Simulation summary

At the r²SCAN level, TiVGe2Si2 (F222) (remark: doubtful: it includes the strain energy of another functional's geometry) shows an E_f of -0.33 eV atom⁻¹.

According to LDA, Sn2S3Se (R-3m) (remark: doubtful: it includes the strain energy of another functional's geometry) has an E_f of -0.46 eV atom⁻¹.

At the GGA-PBE level, MgZn2O3 (Immm) shows an E_f of -1.85 eV atom⁻¹.

At the PET-OMat-S (machine-learned potential) level, Ag2Cu3Al5 (C2/m) shows an E_f of -0.12 eV atom⁻¹.

At the PBE+D3(BJ) level, Ga2AlIn3P4As2 (Cm) (remark: doubtful: it includes the strain energy of another functional's geometry) shows an E_f of -0.30 eV atom⁻¹.

At the r²SCAN level, Mg4AsBrCl4 (Amm2) shows an E_f of -1.63 eV atom⁻¹.

According to GGA-PBE, NiTeSe (P3m1) (remark: doubtful: it includes the strain energy of another functional's geometry) has an E_f of -0.20 eV atom⁻¹.

At the PW91 level, MgZnHf2O6 (R3) (remark: doubtful: it includes the strain energy of another functional's geometry) shows an E_f of -2.92 eV atom⁻¹.

At the r2SCAN+D3(BJ) level, W2MoS6 (Cm) shows an E_f of -1.01 eV atom⁻¹.

According to LDA, PtNiCuAl3 (R3m) (remark: doubtful: it includes the strain energy of another functional's geometry) has an E_f of -0.33 eV atom⁻¹.

According to r2SCAN+rVV10, a nanosheet of TaMoSe4 (Cm) (1L) has an E_f of -0.75 eV atom⁻¹.

According to PET-OMat-S (machine-learned potential), Cs2InBiBr4Cl2 (I4/mmm) has an E_f of -1.42 eV atom⁻¹.